DFT results

r2SCAN meta-GGA run on monoclinic Nd4TaN5 [C2/m], (101)-oriented surface finished: work function Φ = 2.0 eV
r2SCAN meta-GGA run on CrB-type MnB, (101)-oriented surface finished: work function Φ = 4.9 eV
r2SCAN meta-GGA run on orthorhombic CaRuIr [Imma], (011)-oriented surface finished: work function Φ = 2.6 eV
r2SCAN meta-GGA run on cubic Zr3CdO [Pm-3m], (111)-oriented surface finished: work function Φ = 4.2 eV
r2SCAN meta-GGA run on orthorhombic Ti2MoC3 [Immm], (001)-oriented surface finished: work function Φ = 3.9 eV
r2SCAN meta-GGA run on cubic Ca3MgO [Pm-3m], (310)-oriented surface finished: work function Φ = 2.9 eV
DFT (PBEsol) run on Nb3W [Fm-3m], (110) surface finished: work function Φ = 4.6 eV
r2SCAN meta-GGA run on orthorhombic Lu3SnSe2 [Immm], (130)-oriented surface finished: work function Φ = 3.3 eV
r2SCAN meta-GGA run on VNiPt2 [Pmmn], (001) surface, no spin finished: work function Φ = 5.2 eV
DFT (PBEsol) run on tetragonal Sc2Ti2MoIn [P4/mmm], (110)-oriented surface finished: work function Φ = 4.0 eV
r²SCAN+rVV10 run on TaRu3C [Pm-3m], (110) surface finished: work function Φ = 4.4 eV
r2SCAN meta-GGA run on tetragonal Na4Au2O [I4/mmm], (211)-oriented surface finished: work function Φ = 2.5 eV
r2SCAN meta-GGA run on orthorhombic MoB [Pnma], (001)-oriented surface finished: work function Φ = 4.0 eV
r2SCAN meta-GGA run on monoclinic RhSbAs [P21/c], (100)-oriented surface finished: work function Φ = 4.9 eV
DFT (PBEsol) run on hexagonal Ta3AsSe2 [P-62m], (10-10)-oriented surface finished: work function Φ = 3.8 eV
DFT (PBEsol) run on tetragonal ScGeO [P4/nmm], (100)-oriented surface finished: work function Φ = 3.8 eV
r2SCAN meta-GGA run on hexagonal CaZn2 [P63/mmc], (10-10)-oriented surface finished: work function Φ = 2.8 eV
r2SCAN meta-GGA run on tetragonal ScAsS [P4/nmm], (110)-oriented surface finished: work function Φ = 4.5 eV
r2SCAN meta-GGA run on VW2Si6 [I4/mmm], (109) surface finished: work function Φ = 4.5 eV
r2SCAN meta-GGA run on Sc3AsSe2 [Immm], (103) surface finished: work function Φ = 3.2 eV
r2SCAN meta-GGA run on orthorhombic Sc2Fe3Ga4 [Fmmm], (001)-oriented surface finished: work function Φ = 4.6 eV
r2SCAN meta-GGA run on orthorhombic Zr2Se2S [Fddd], (013)-oriented surface finished: work function Φ = 3.9 eV
DFT (PBEsol) run on tetragonal MoTc2Si [P4/mmm], (103)-oriented surface finished: work function Φ = 4.6 eV
r²SCAN+rVV10 run on orthorhombic TiCuGe [Pnma], (112)-oriented surface finished: work function Φ = 4.6 eV